According to PBE+U, AgPtCrF₆ [P31c] has a formation energy of -1.89 eV per atom.

At the PBE level, NdFe₄Sn₂ [I4/mcm] shows a formation energy of -0.09 eV per atom.

At the r2SCAN level, Bi2TiAlO6 [P4/mmm] (remark: doubtful: it includes the strain energy of another functional's geometry) shows a formation energy of -2.14 eV per atom.

According to r2SCAN, Cs4SnPbCl12 [P4/mmm] (remark: doubtful: it includes the strain energy of another functional's geometry) has a formation energy of -1.70 eV per atom.

At the r²SCAN+rVV10 level, WTaS₄ [P2/m] (remark: doubtful: it includes the strain energy of another functional's geometry) shows a formation energy of -0.94 eV per atom.

At the PBEsol level, Ge₂STe [P4/mmm] shows a formation energy of -0.08 eV per atom.

According to r2SCAN, WMoIr₃Al₇ [P312] (remark: doubtful: it includes the strain energy of another functional's geometry) has a formation energy of -0.36 eV per atom.

According to r2SCAN, BaScGeH [P-6m2] has a formation energy of -0.67 eV per atom.

At the PBEsol level, WTiS2Te2 [P-6m2] (remark: doubtful: it includes the strain energy of another functional's geometry) shows a formation energy of -0.69 eV per atom.

At the r²SCAN+rVV10 level, Nb4S7Se [Cm] (remark: doubtful: it includes the strain energy of another functional's geometry) shows a formation energy of -1.23 eV per atom.

At the MACE-MPA-0 (machine-learned potential) level, Sn2Si6C7Ge [P3m1] shows a formation energy of 0.19 eV per atom.

At the PBE level, Sn₃CO₈ [C2] (remark: doubtful: it includes the strain energy of another functional's geometry) shows a formation energy of -1.38 eV per atom.

At the PET-OMat-S (machine-learned potential) level, In₂PAs [R3m] shows a formation energy of -0.23 eV per atom.

At the PBE+U level, Ag₂MnGe₂O₆ [Fdd2] shows a formation energy of -1.59 eV per atom.

According to r2SCAN, NiCuAl₂ [P4/mmm] has a formation energy of -0.48 eV per atom.

At the PBEsol level, Ba₂NbSnO₆ [P4/mmm] shows a formation energy of -2.63 eV per atom.

At the r2SCAN level, Ca₄CTeI₂ [C2/m] (remark: doubtful: it includes the strain energy of another functional's geometry) shows a formation energy of -1.25 eV per atom.

Experiment gives CuSe (Cmcm) a formation enthalpy of -36.8 kJ/mol, or -0.1907 eV/atom (β, 298 K). At the PBE+D3(BJ) level, CuSe [Cmcm] shows a formation energy of -0.06 eV per atom.

At the PBE level, SrAg₂As₂ [I4/mmm] shows a formation energy of -0.46 eV per atom.

At the LDA level, Pb₄SnS₅ [Immm] shows a formation energy of -0.60 eV per atom.

According to PBE, MnSnSe₃ [R3] (spins ferromagnetic) has a formation energy of -0.38 eV per atom.

At the PBE level, CdNi3O4 [C2/m] (remark: doubtful: it includes the strain energy of another functional's geometry) shows a formation energy of -0.68 eV per atom.

At the LDA level, Pt₃TeSSe₄ [Cm] (remark: doubtful: it includes the strain energy of another functional's geometry) shows a formation energy of -0.41 eV per atom.

In experiments on NbO2 (I41/a), the formation enthalpy is -812 kJ/mol (298 K). At the vdW-DF2 level, NbO₂ [Fm3̄m] shows a formation energy of -2.61 eV per atom.